r2SCAN and r2SCAN+rVV10 run on triclinic Se₂S (P1) finished: refractive index with the optical electric field at polar angle 42° from the z-axis and azimuthal angle −2° from the x-axis = 2.099, refractive index with the optical electric field at polar angle 88° from the z-axis and azimuthal angle −94° from the x-axis = 2.279, refractive index with the optical electric field at polar angle 48° from the z-axis and azimuthal angle 175° from the x-axis = 2.892
r2SCAN meta-GGA run on CaHAsO4·2H2O (Cc) finished: refractive index with the optical electric field at polar angle 6° from the z-axis and azimuthal angle 0° from the x-axis = 1.605, refractive index with the optical electric field at polar angle 84° from the z-axis and azimuthal angle 180° from the x-axis = 1.620, n_b = 1.621; vs experiment: refractive index 1.589 (pharmacolite, at 589 nm, single listed value)
r2SCAN and r2SCAN+rVV10 run on Al4(P2S6)3 (C2) finished: refractive index with the optical electric field at polar angle 1° from the z-axis and azimuthal angle 0° from the x-axis = 2.036, n (E ∥ a) = 2.544, n_b = 2.545
r2SCAN meta-GGA run on triclinic LiAlSi₂O₆·H₂O (P1) finished: refractive index with the optical electric field at polar angle 54° from the z-axis and azimuthal angle 92° from the x-axis = 1.510, refractive index with the optical electric field at polar angle 36° from the z-axis and azimuthal angle −85° from the x-axis = 1.520, refractive index with the optical electric field at polar angle 89° from the z-axis and azimuthal angle −177° from the x-axis = 1.526